Calculations on Mn₃AlC (manganese aluminum carbide) in Pm3̄m with DFT-PBEsol yield an average linear CTE at 300 K from full quasi-harmonic PBEsol calculations of 8.4 10⁻⁶/K and a PBEsol share of the thermal expansion from γ > 0 modes offset by γ < 0 modes at 300 K of 0.00 %.
Calculations on BaMn₂O(PO₄)₂ in C2 with DFT-PBEsol yield an average linear CTE at 300 K from full quasi-harmonic PBEsol calculations of 7.0 10⁻⁶/K and a PBEsol share of the thermal expansion from γ > 0 modes offset by γ < 0 modes at 300 K of 9 %.
With DFT-PBEsol, we obtain for TlGaTe₂ (thallium gallium telluride) in I4/mcm an average linear CTE at 300 K from full quasi-harmonic PBEsol calculations of 38.9 10⁻⁶/K and a PBEsol share of the thermal expansion from γ > 0 modes offset by γ < 0 modes at 300 K of 0.00 %.